Calculated properties

According to PBEsol ΔSCF on r2SCAN+rVV10 geometries, an S atom (in F2S; bonded to 2 F, and to Ta of the surface) of reacted SF6 (split into F2S (on Ta) and 4 × F (on Ta)) on distorted cubic TaN(100) without adsorbates (θ = 0.65 nm⁻²) (remark: its lab check passed, but had no case like this; the thin slab distorts; the surface is metastable, as it has a lower form; the slab is probably too thin, so it may be 0.4 eV off; other products may be lower) has an E$_B$(S 2p3/2) (E$_F$ = 0, calibrated to one experimental line) of 165.35 eV. According to DD-r2SCAN, the Mg-vacancy pair (Mg$_{\mathrm{Si}}$–V$_{\mathrm{C}}$) in 4H-silicon carbide (hexagonal Si site plus cubic (k) C site, M(q = +1) = 1 μ_B, M(q = 0) = 0 μ_B) has a trap level E$_t$ − E$_v$ (+1/0) of 0.50 eV and a trap depth E$_c$ − E$_t$ (+1/0) of 3.00 eV.